Simulation summary

* AgCd2GaTe4 (I-42m), Al substituting for Ga, 1 in 4: GGA-PBEsol calculated widest gap in the density of states around EF 0.534 eV, calculated energy gap between occupied and unoccupied states 0.534 eV
* Al3As5In4P2 (P1), Sn dopant on an As site (SnAs) (site 2 of 5), 1-in-10 replacement: r²SCAN calculated widest gap in the density of states around EF 0.471 eV, calculated energy gap between occupied and unoccupied states 0.000 eV